Calculated properties

RuCp2 adsorbed on bare α-Al2O3(0001), molecular adsorbate, areal density 0.73 nm⁻² by rev-vdW-DF2//r²SCAN+rVV10 (remark: not checked against measurements) -> adsorption energy (negative if bound) -1.19 eV